Computed values

Calculations on Hf6PtSn (R-3) with r²SCAN yield a DOS near E<sub>F</sub> (about ±0.4 eV) of 0.890 states/eV per atom.

With r²SCAN, we obtain for TaMoNiAl<sub>9</sub> (R3, rhombohedral) (at 10 GPa) a DOS near E<sub>F</sub> (about ±0.4 eV) of 0.411 states/eV per atom.

Calculations on pyrochlore Lu<sub>2</sub>Ru<sub>2</sub>O<sub>7</sub> with r²SCAN yield a DOS near E<sub>F</sub> (about ±0.4 eV) of 0.223 states/eV per atom, a spin polarization P close to the Fermi level of -95.14 % and a maximum local spin moment of 1.612 μ_B.

With MS-PBEl, we obtain for Sc<sub>5</sub>Co<sub>4</sub>Sb (P4/mmm, tetragonal) (spins alternating (110) planes) a DOS near E<sub>F</sub> (about ±0.4 eV) of 0.545 states/eV per atom and a maximum local spin moment of 0.714 μ_B.

Calculations on PtMoO<sub>4</sub> (P-1, triclinic) with GGA-PBEsol yield a DOS near E<sub>F</sub> (about ±0.4 eV) of 0.352 states/eV per atom and a total energy with respect to the P2/c-ordered phase of 19.85 meV/atom.

With BLYP, we obtain for TaNiPt (C2/m, monoclinic) (at 3 GPa) (remark: doubtful: the average over energy may be far from the value at the Fermi level itself, and can even change the other way) a DOS near E<sub>F</sub> (about ±0.4 eV) of 0.495 states/eV per atom.

Calculations on MnIrZn4 (C2/m) (+1.5% uniaxial strain along [100], other dimensions held) with r²SCAN yield a DOS near E<sub>F</sub> (about ±0.4 eV) of 0.227 states/eV per atom, a maximum local spin moment of 4.025 μ_B, a strain energy of 2.192 meV/atom and a uniaxial stress (tension positive) of 3.354 GPa.

With r2SCAN+SOC, we obtain for TaTiSi<sub>4</sub> (P2/c, monoclinic) (-0.75% biaxial strain in the (100) plane) a DOS near E<sub>F</sub> (about ±0.4 eV) of 0.263 states/eV per atom.